Computed values

When C<sub>17</sub>H<sub>10</sub>N<sub>4</sub>O<sub>5</sub> [C2/c, no. 15] is calculated with r²SCAN+rVV10 shifted to the HSE06 gap, the direct absorption onset at α = 1 μm⁻¹ is 2.88 eV, the calculated offset of the absorption onset above the band gap is 0.02 eV, the direct absorption onset at α = 10 μm⁻¹ is 2.93 eV, the α at 589 nm (direct transitions only) is 0.00 per μm and the ideal PCE at 0.5 μm absorber thickness (direct transitions only) is 5.5 %.

When AsO<sub>5</sub>VZn [Pnma, no. 62] is calculated with r²SCAN shifted to the HSE06 gap, the direct absorption onset at α = 1 μm⁻¹ is 3.88 eV, the calculated offset of the absorption onset above the band gap is 0.77 eV, the direct absorption onset at α = 10 μm⁻¹ is 4.70 eV, the α at 589 nm (direct transitions only) is 0.00 per μm and the ideal PCE at 0.5 μm absorber thickness (direct transitions only) is 0.5 %.

We ran r²SCAN+rVV10 shifted to the HSE06 gap on Cl<sub>5</sub>GeKSr [C2/c, no. 15] and found that its direct absorption onset at α = 1 μm⁻¹ is 4.93 eV, its calculated offset of the absorption onset above the band gap is 0.03 eV, its direct absorption onset at α = 10 μm⁻¹ is 5.02 eV, its α at 589 nm (direct transitions only) is 0.00 per μm and its ideal PCE at 0.5 μm absorber thickness (direct transitions only) is 0.0 %.

We ran r²SCAN+rVV10 shifted to the HSE06 gap on AgGaI<sub>4</sub> (silver gallium iodide) [I-4, no. 82] and found that its direct absorption onset at α = 1 μm⁻¹ is 3.36 eV, its calculated offset of the absorption onset above the band gap is 0.04 eV, its direct absorption onset at α = 10 μm⁻¹ is 3.59 eV, its α at 589 nm (direct transitions only) is 0.00 per μm and its ideal PCE at 0.5 μm absorber thickness (direct transitions only) is 1.9 %.

When F<sub>7</sub>In<sub>3</sub>Si [Cm, no. 8] is calculated with r²SCAN+rVV10 shifted to the HSE06 gap, the direct absorption onset at α = 1 μm⁻¹ is 3.20 eV, the calculated offset of the absorption onset above the band gap is 0.61 eV, the direct absorption onset at α = 10 μm⁻¹ is 3.34 eV, the α at 589 nm (direct transitions only) is 0.00 per μm and the ideal PCE at 0.5 μm absorber thickness (direct transitions only) is 2.2 %.

When Li<sub>2</sub>MgNiF<sub>6</sub> (lithium magnesium nickel fluoride) [R3, no. 146] is calculated with r²SCAN+U shifted to the HSE06 gap, the direct absorption onset at α = 1 μm⁻¹ is 6.71 eV, the calculated offset of the absorption onset above the band gap is 0.12 eV, the direct absorption onset at α = 10 μm⁻¹ is 8.21 eV, the α at 589 nm (direct transitions only) is 0.00 per μm and the ideal PCE at 0.5 μm absorber thickness (direct transitions only) is 0.0 %.

We ran r²SCAN shifted to the HSE06 gap on FrO<sub>8</sub>S<sub>2</sub>Tl [R-3, no. 148] and found that its direct absorption onset at α = 1 μm⁻¹ is 4.48 eV, its calculated offset of the absorption onset above the band gap is 0.19 eV, its direct absorption onset at α = 10 μm⁻¹ is 4.65 eV, its α at 589 nm (direct transitions only) is 0.00 per μm and its ideal PCE at 0.5 μm absorber thickness (direct transitions only) is 0.0 %.

We ran r²SCAN+rVV10 shifted to the HSE06 gap on Na2BiGaBr6 [R3] and found that its direct absorption onset at α = 1 μm⁻¹ is 2.82 eV, its calculated offset of the absorption onset above the band gap is 0.06 eV, its direct absorption onset at α = 10 μm⁻¹ is 3.17 eV, its α at 589 nm (direct transitions only) is 0.00 per μm and its ideal PCE at 0.5 μm absorber thickness (direct transitions only) is 6.6 %.